Q: What does r2SCAN ΔSCF on r2SCAN+rVV10 geometries give for an O atom (bonded to 2 Si of the surface) of adsorbed atomic O on Si0.5Ge0.5(100) with all dimers as OH–Si–Ge–H, alternating in orientation along the row (coverage = 0.82/nm2) (remark: one random arrangement of the alloy; a bond of the surface opens)?
A: The BE(O 1s) relative to E_vac of the surface prior to adsorption (single-line experimental calibration) is 535.61 eV.